Calculations on In5AsSb4 in I-4 with GGA-PBEsol yield a Hill-averaged shear modulus GH of 21.52 GPa, an aggregate Young's modulus Y (VRH) of 55.69 GPa, an elastic stiffness constant C11 of 69.10 GPa, an elastic stiffness constant C12 of 30.35 GPa, an elastic stiffness constant C13 of 35.51 GPa and an elastic stiffness constant C33 of 64.26 GPa.